Crystal & Space group & Case & Functional & Plasma energy of the free electrons [eV] \\
\hline
Ta3W5ReRu & P4mm & - & r2SCAN, from the optical spectrum & 3.87 \\
tetragonal Ba2O5Zr2 & P4/mmm & - & r2SCAN, from the optical spectrum & 1.79 \\
Pd2Cu2Zn3Sn & R-3m & wavelength: 800, thickness: 10 & PBEsol, from the optical spectrum & 8.07 \\
trigonal Au3Cs4Pt & P-3m1 & - & r2SCAN+rVV10, from the optical spectrum & 3.12 \\
SrIr2B2 & Fddd & - & r2SCAN, from the optical spectrum & 2.38 \\
CaPtSi & Pnma & - & r2SCAN, from the optical spectrum & 4.22 \\
Pd4ZnAl3 & Im-3m & wavelength: 633, thickness: 10 & PBEsol, from the optical spectrum & 7.78 \\
rhombohedral B2CZr2 & R-3m & wavelength: 633, thickness: 10 & PBE, from the optical spectrum & 3.93 \\